At the DFT-PBEsol level, a (11-20)-oriented Sb2SrZn2 surface (space group No. 164) (6.8 Å thick layer) shows an electron affinity of 3.3 eV.
Experimentally, Al2O3 (amorphous) has an electron affinity of 3 eV. According to HSE06@PBE, a (0001)-oriented surface of corundum (Al2O3) (8.8 Å thick layer) has an electron affinity of 1.5 eV.
At the HSE06@PBE level, a (110)-oriented CsKS surface (space group No. 216) (5.5 Å thick layer) shows an electron affinity of 1.2 eV.
At the HSEsol level, a (100)-oriented ordered Hf0.5Ti0.5O2 surface (space group No. 119) (3.9 Å thick layer) shows an electron affinity of 3.0 eV.
At the DFT (LDA) level, a (010)-oriented AlIn2P3 surface (space group No. 9) (10.5 Å thick layer) shows an electron affinity of 4.0 eV.
At the DFT (LDA) level, an atomically thin sheet of GeS4Sb2 (remark: doubtful) shows an electron affinity of 6.1 eV.
At the DFT-r2SCAN level, a (001)-oriented HNaS surface (space group No. 11) (11.6 Å thick layer) shows an electron affinity of 1.5 eV.
According to DFT-PBEsol, the (100) surface of In2GaAs3 (space group Imm2) (4.2 Å film) has an electron affinity of 3.6 eV.